Compound	System	Functional	Remark	Binding energy (positive if bound) relative to 2 separate atoms of interstitial H 4.7 Å into the monoclinic HfO2 (Fermi level at mid-gap of monoclinic HfO2) [eV]
complex of one oxygen vacancy and 2 hydrogen atoms near the m-HfO2(001)/a-SiO2 interface	5.9 Å from interface 1 in m-HfO2	HSE	one site in one model; its depth differs with its charge; not checked against measurements	1.95